Q: What does r²SCAN+rVV10 give for InAlTeO$_6$ in P321?
A: The magnetic moment is 0.00 μB/atom.

Task: estimate the r²SCAN+rVV10 with HSE06 band edges result for a BaF$_2$(111)/t-ZrO$_2$(101) heterostructure.
Answer: valence offset (film less substrate) -2.27 eV and conduction offset (film less substrate) 0.868 eV

Q: What does r²SCAN+rVV10 with HSE06 band edges give for a ZnSe(110)/BaMg$_2$Bi$_2$(10-11) heterostructure?
A: The valence offset (film less substrate) is -1.80 eV.

Q: What does r²SCAN+rVV10 give for the CaO(100)/cubic GaN(110) interface?
A: The work of separation is 0.877 J/m², the shortest distance across is 1.96 Å and the interface dipole is -1.97 eV.

Task: estimate the r²SCAN+rVV10 result for calcium lead oxide (Ca$_2$PbO$_4$) in Pbam (partner: Ag(111)).
Answer: work of adhesion to Ag(111) by r2SCAN+rVV10 1.14 J/m², wetting ratio with Ag(111) by r2SCAN+rVV10 0.48 and energy of the interface with Ag(111) by r2SCAN+rVV10 1.46 J/m²

Task: estimate the r²SCAN+rVV10 result for the Cu(100)/BaWO$_4$(001) interface.
Answer: shortest distance across 2.10 Å and interface dipole 1.21 eV

Q: What does r2SCAN meta-GGA give for Be$_3$Ga$_8$GeSi$_2$B$_2$As$_{16}$ in P1?
A: The shear modulus is 58 GPa and the Young's modulus is 141 GPa.

Task: estimate the r²SCAN+rVV10 with HSE06 band edges result for Ga(100)/Ag$_3$PS$_4$(010) (remark: this method failed a lab check: a barrier's change between two metals on one substrate).
Answer: electron barrier 0.979 eV and hole barrier 1.32 eV

Task: estimate the r²SCAN+rVV10 result for the Si$_2$N$_2$O(110)/ZnAl$_2$S$_4$(100) interface.
Answer: work of separation 1.77 J/m², shortest distance across 1.83 Å and interface dipole -0.527 eV

Task: estimate the r2SCAN meta-GGA result for Ta2Cr3Ge in P63/mmc.
Answer: bulk modulus 246 GPa

Q: What does r²SCAN+rVV10 give for the ZrC(100)/WP$_2$(010) interface?
A: The work of separation is 1.63 J/m², the shortest distance across is 1.80 Å and the contact potential is -1.10 eV.

Q: What does HSE06 with spin–orbit coupling give for the interface of Al$_{0.125}$Ga$_{0.875}$As with Al$_{0.375}$Ga$_{0.625}$As, (001) orientation, at the in-plane lattice constant of GaAs?
A: The electron barrier from the first layer into the second is 0.230 eV, the hole barrier from the first layer into the second is 0.143 eV, the calculated first layer's gap is 1.44 eV and the calculated second layer's gap is 1.81 eV.

Task: estimate the dielectric-dependent PBE0 result for the amorphous Ba$_2$Ta$_2$O$_7$/4H-SiC interface (remark: a learned potential made the glass).
Answer: calculated insulator gap 6.22 eV

Task: estimate the r²SCAN+rVV10 with HSE06 band edges result for F-43m ZnS(110) on C2/c ZnSiO3(100).
Answer: valence offset (film less substrate) 2.05 eV and conduction offset (film less substrate) -0.0970 eV

Task: estimate the r²SCAN+rVV10 result for Pt(111) on LiTaO3(10−10) (lithium niobate structure).
Answer: spacing 1.98 Å

Task: estimate the r²SCAN+rVV10 with HSE06 band edges result for Fm-3m BaF2(110) on F-43m CuI(110).
Answer: valence offset (film less substrate) -4.57 eV and conduction offset (film less substrate) 1.71 eV